* HZO (HfZrO4) [Cmmm, no. 65]: r2SCAN directional harmonic mean hole mass ⟨1/mh*⟩⁻¹ 1.936 m_0
* TaMo [Cmmm, no. 65]: PBE incompressibility 225 GPa